First-principles data

PBEsol on r2SCAN geometries gives an extra Ni atom in amorphous Nb2O5 (mean over cells' lowest sites) (remark: not checked against measurements; a learned potential made the glass) a transition level above valence band (+3/+2) of 1.29 eV.

HSE06 hybrid DFT predicts that a defect pair of a substitutional Ta impurity at the Hf site and H at an interstitial site in monoclinic hafnium oxide (most stable geometry for each charge state) (remark: not checked against measurements) has a transition level above valence band (0/-1) of 4.98 eV, a pressure coefficient of the transition level's height above the valence band (0/-1) of 18 meV/GPa and a pressure coefficient of the transition level's depth below the conduction band (0/-1) of -18 meV/GPa.

HSE06 hybrid DFT gives Er on Pb's site in PbZrO3 in Pbam (on the 4h site with 8 O neighbours at a mean 2.73 Å) (remark: the host's gap is unsure; the carriers may be the host's own; this method missed its lab check; 4f levels left out) a transition level above valence band (+1/-1) of 3.57 eV and a transition level below conduction band (+1/-1) of 0.35 eV.

DD-r2SCAN gives a substitutional Os impurity at the Ga site in 3C-gallium phosphide (spin-polarized, total moment 1 μB at charge state 0 and 2 μB at charge state -1) (remark: the spin is unsure) a transition level above valence band (0/-1) of 1.54 eV and a transition level below conduction band (0/-1) of 0.81 eV.